First-principles data

Q: What does B2GP-PLYP-D3(BJ)//ωB97X-D3(BJ) give for the gas-phase dissociative electron attachment e⁻ + RuCp(CO)2 → RuCp(CO)⁻ + CO (remark: not checked against measurements)?
A: The thermochemical threshold E<sub>th</sub>(0 K) is 1.12 eV.